First-principles data

With r2SCAN+D3(BJ), we obtain for In4P2AsSb (P3m1) an atomic volume of 28.2 Å^3/atom. With DFT-PBEsol, we obtain for Cs2CaZn2S4 (C2/m) (+1% uniaxial deformation along [010]) an atomic volume of 25.7 Å^3/atom. Calculations on PbZn2O3 (Immm) (at 5 gigapascals) with MACE-MPA-0 (machine-learned potential) yield an atomic volume of 12.7 Å^3/atom. With DFT-HSE06, we obtain for Ti5Rh4Al (P4/mmm) an atomic volume of 14.8 Å^3/atom. With SOGGA, we obtain for Sb6TeSe3 (Pm) (+2.4% isotropic strain within the (100) plane) an atomic volume of 28.2 Å^3/atom. Calculations on TiSe5 (Cmcm) with rev-vdW-DF2 yield an atomic volume of 24.2 Å^3/atom. With DFT-r2SCAN, we obtain for YScSe (P4/nmm) an atomic volume of 21.9 Å^3/atom. Calculations on La2Al2Pb3Ge (P3m1) (-0.8% uniaxial strain along [11-20]) with PET-OMAD-S (machine-learned potential) yield an atomic volume of 27.6 Å^3/atom.